compound, system, theory, remark, result
fluorinated m-HfO₂(1̄11) (18.3 F nm⁻²) after 4.6 nm⁻² O → 2 F exchanges, "one impact of a neutral 25 eV Ar atom, perpendicular impact, aimed 0.85 Å laterally from a F atom lying 2.1 Å beneath the top and 1.61 Å from a Hf atom 2.9 Å beneath the top, 0 K slab", r2SCAN molecular dynamics, "not checked against measurements; the total energy wasn't well conserved; one trajectory, not a mean", kinetic energy of the reflected Ar 1.97 eV; share of its energy that the reflected Ar keeps 7.9 %
free sheet of graphene, "one impact of a neutral 15 eV Ar atom, incident along the normal, on a line that passes 1.10 Å from C at the top and 1.11 Å from C at the top, slab at 0 K", r2SCAN molecular dynamics, "not checked against measurements; one trajectory, not a mean", kinetic energy of the reflected Ar 1.33 eV; share of its energy that the reflected Ar keeps 8.8 %; exit angle of the reflected Ar (from the normal) 5 degrees; scattering angle of the reflected Ar (from its incident direction) 175 degrees